We ran GGA-PBEsol on SnSb2O6 in P-31m and found that its calculated Eg (direct) is 1.437 eV.
We ran HSE on CuGa4MnSe8 in R3m (under biaxial strain of +4.5% in the (0001) plane) and found that its net magnetization is 0.3 μB per atom.
When Pd3Co in P63/mmc is calculated with r²SCAN, the electronic DOS in a window of about ±0.2 eV centered on the Fermi energy is 1.049 states/eV per atom, the spin polarisation in the vicinity of the Fermi level is -74.50 % and the highest spin moment of any atom is 2.279 μ_B. Measurements on Pd3Co (phase not stated) find an ordered moment of 2 μB (for Co, neutron diffraction).
We ran HSE06+BSE on Ag2TiF6 in P-31m and found that its binding energy Eb of the lowest-energy direct exciton is 1.395 eV, its energy of the first bright exciton is 3.047 eV and its index of refraction at 589 nm (excitons included) is 1.846.
When In2S2Te in R3m is calculated with rev-vdW-DF2, the electronic DOS in a window of about ±0.2 eV centered on the Fermi energy is 0.281 states/eV per atom.
We ran HSE on Sr2AuCuP2 in P-6m2 and found that its c44 is 37.64 GPa, its ν (Hill average) is 0.232, its isotropic aggregate VP is 4.534 km/s, its vt (polycrystal) is 2.678 km/s and its Debye characteristic temperature from elastic data is 314.7 K.
When RbMgSb in P4/nmm is calculated with GGA-PBEsol, the Debye characteristic temperature from elastic data is 195.2 K.
When C22H4F8O2 in P-1 (at 4 GPa) is calculated with r2SCAN+D3(BJ) (remark: without LO-TO splitting), the top zone-centre optical mode is 3304 cm^-1.
We ran PET-OMat-S (machine-learned potential) on Pt2Co5Ni3 in P3m1 and found that its bulk modulus K is 203 GPa.
When Ba2UMnO6 in Fm-3m is calculated with HSE, the highest spin moment of any atom is 4.440 μ_B.
We ran DD-RSH-CAM on Ti3Pt2NiSi3 in P3m1 and found that its calculated Eg (direct) is 1.556 eV.
When ordered LaP0.8Sb0.2 in C2/m is calculated with PET-OMat-S (machine-learned potential) (remark: without LO-TO splitting), the top zone-centre optical mode is 249 cm^-1.
We ran PET-MAD-S 1.6+D3(BJ) (machine-learned potential) on MgZn3S3Te in P3m1 (remark: without LO-TO splitting) and found that its top zone-centre optical mode is 393 cm^-1.
When GaGeBi2 in Fm-3m is calculated with r²SCAN, the calculated density is 9.269 g/cm^3, the average nearest-neighbor distance is 3.194 Å, the a-axis lattice constant is 7.377 Å and the avg. NN distance at the Ge site (8 neighbors) is 3.194 Å.
When Pb3SSe2 in P-3m1 is calculated with r²SCAN, the lowest optical-branch frequency at the BZ center (negative for an imaginary mode) is 32.62 cm^-1.
When Fe2Co7Pt3 in Cm (under biaxial strain of -1% in the (001) plane) is calculated with PET-OMat-S (machine-learned potential), the mean atomic volume is 12 Å³/atom.
We ran PET-OMat-S (machine-learned potential) on ScMn2 in Fd-3m and found that its mean atomic volume is 14 Å³/atom.
We ran HSE on LiLu2OsO6 in P21/c and found that its calculated Eg is 2.0 eV.
When CsSbN2 in Fd-3m (at a pressure of 4 GPa) is calculated with GW (G₀W₀@HSE06), the calculated Eg is 2.6 eV.
When TaMo6 in Fmmm is calculated with EAM (force field), the G_VRH is 114.1 GPa, the isotropic Young's modulus in the Voigt–Reuss–Hill (VRH) scheme is 297.6 GPa, the E − E(I4/mmm) is 3.12 meV/atom, the ν (Hill average) is 0.304, the isotropic aggregate VP is 5.995 km/s and the vt (polycrystal) is 3.179 km/s.
When TiMoTaO6 in P-31c (+3% uniaxial deformation along [11-20]) is calculated with HSE, the highest spin moment of any atom is 2.515 μ_B.
When Ti3AlN2 MAX phase is calculated with HSE, the calculated Eg is 0.0 eV.
When ZnCdHg3S2Te3 in Pm (under biaxial strain of +0.5% in the (001) plane) is calculated with GGA-PBEsol, the mean atomic volume is 29 Å³/atom.
We ran BEEF-vdW on TiSn4S8Se2 in C2/m and found that its calculated Eg (direct) is 0.744 eV.